Calculated properties

3C-SiC [F-43m], Al_Si–C_Si complex, 3C polytype, charge 0, spin 1/2, about Cs symmetry, nucleus: C with 3 Si at 1.85 to 1.87 Å and 1 Al at 1.95 Å, 3.27 Å from the atom with the most spin, mean of 2 alike by PBEsol on HSE06 geometries -> ¹³C isotropic hyperfine parameter a_iso 4.52 MHz, axial component b of the carbon-13 hyperfine tensor (A∥ = a + 2b) 5.31 MHz, N↑ − N↓ in the atom's Voronoi cell 0.050 electrons
cubic C [Fd-3m], Mg_C–H_i complex, charge +1, spin 1, about C3v symmetry, nucleus: C with 1 H at 1.01 Å and 3 C at 1.51 Å, 2.94 Å from the atom with the most spin by PBEsol on HSE06 geometries -> ¹³C isotropic hyperfine parameter a_iso -4.18 MHz, axial component b of the carbon-13 hyperfine tensor (A∥ = a + 2b) -0.28 MHz, N↑ − N↓ in the atom's Voronoi cell 0.002 electrons